DFT results

According to LDA, zinc-blende SiGe [F-43m] has a volume of 20.6 Å³ per atom.

At the rSCAN level, a free-standing 2D crystal of SbRhS₄ shows an ionization potential of 5.95 eV.

According to HSE06@PBE, RuO₄ [C2/c] (at 4 GPa) has a calculated band gap of 3.43 eV.

At the PBEsol level, Sr3HfSn2S9 [Cmmm] (remark: doubtful) shows a density of states within about 0.4 eV of the Fermi level of 0.209 states/eV per atom.

According to CHGNet 0.3.0 (machine-learned potential), PtCoRuSi₆ [Imm2] (+0.5% biaxial strain in the (100) plane) (remark: doubtful: it relaxed to a cell whose proportions differ from the given one's by over 8%) has a volume of 14.5 Å³ per atom.

According to PBE, a free-standing 2D crystal of GaSe has a mean in-plane Young's modulus of the sheet of 65.95 N/m.

At the LAK level, MnMo [Cmmm] (remark: doubtful) shows a calculated band gap of 0.00 eV.

According to PBEsol, GeSi₇ [R3] has a density of states within about 0.2 eV of the Fermi level of 0.128 states/eV per atom.